DFT results

Formula, System, Functional, Remark, Isotropic hyperfine interaction with the indium-115 nucleus [MHz], Smallest-magnitude principal value of the ¹¹⁵In hyperfine tensor [MHz], Intermediate-magnitude principal value of the ¹¹⁵In hyperfine tensor [MHz], ¹¹⁵In A-tensor principal value (largest by absolute value) [MHz]
"InGaZnO4 (amorphous, low density, 5.24 g/cm³)", "In atom (neighbours O at 2.05, 2.06, 2.12, 2.16 and 2.20 Å; nearest metal Zn at 3.10 Å; 5.12 Å from the defect) at an O vacancy (charge +1; the missing O was bonded to 1 Ga and 2 Zn; nearest metals Ga at 1.5 Å, Zn at 1.8 Å, Zn at 2.1 Å, Zn at 3.4 Å and Ga at 3.6 Å)", HSE06 on r2SCAN geometries, not checked against measurements; a learned potential made the glass; this method's Ga and In couplings were 30 to 70% too small in two measured radicals; the isotropic part lacks core polarization; this form is never the stable one in HSE06, 80.0, 77.0, 78.0, 85.0